First-principles data

- Au8Zn3 in C2/m: HSE06 hybrid DFT calculated E_gap 0.0 eV
- LN in C2/m: r2SCAN meta-GGA calculated E_gap 3.5 eV; vs observed: LiNbO3 (phase not stated): band gap = 4.19 eV (6 K, indirect, optical absorption)
- C10H8ClP3 in P-1: HSE06+D3(BJ) calculated E_gap 2.6 eV
- C2CdN2 in P4_2/mnm: HSE06+D3 calculated E_gap 5.5 eV
- C5H5Br2N in Pca2_1, at 4.5 GPa: r2SCAN+rVV10 calculated E_gap 2.3 eV
- TiCo5Al4 in P4/mmm, +1% uniaxial strain along [110]: DFT (PBEsol) calculated E_gap 0.0 eV
- PoSe3 in Im-3m, +0.75% biaxial strain in the (001) plane: HSE06 hybrid DFT calculated E_gap 0.0 eV
- LaAlF6 in Fm-3m, -2% uniaxial strain along [110]: rSCAN calculated E_gap 7.4 eV
- Na2InBiBr6 in R3: HSE06 hybrid DFT calculated E_gap 3.0 eV
- NaScAs2O7 in C2, +1% biaxial strain in the (001) plane: BLYP calculated E_gap 2.8 eV
- Mn3FeNi12 in Im-3m: PBEsol+DMFT calculated E_gap 0.0 eV
- MoWCo3 in Cc: GAM calculated E_gap 0.0 eV
- C7H10O5 in P2_1: DFT-LDA calculated E_gap 4.2 eV
- C4Cl3CoO4Si in R3, at 3 GPa: r2SCAN+D3(BJ) calculated E_gap 4.2 eV
- TiZr3S4Se4 in P3m1, +1% uniaxial strain along [1-100], other dimensions held: HSE06+D3 calculated E_gap 1.0 eV
- TaNb3As2N2 in Cm: WC calculated E_gap 0.0 eV
- BaBi in P63/mmc: PBEsol+D3 calculated E_gap 0.0 eV
- InTlF6 in R-3, on the lattice of InRhF6: mBEEF calculated E_gap 3.6 eV
- C6H4S4 in P-1: HSE06+D3 calculated E_gap 2.7 eV
- MnPd8 in I4/mmm: HSE12 calculated E_gap 0.0 eV
- AuSn4 in I4_1/a: TM calculated E_gap 0.0 eV
- rhombohedral lanthanum aluminum oxide in R-3c, +3.6% shear strain between [1-100] and [11-20]: PBEsol+D3(BJ) calculated E_gap 3.6 eV; vs observed: unstrained LaAlO3 (perovskite, R-3c): band gap = 5.6 eV
- CrCo2Ir2ZnGa2 in P4mm: HSE06 hybrid DFT calculated E_gap 0.0 eV
- MgLa2CoAu in P4/mmm: HSE06 hybrid DFT calculated E_gap 0.0 eV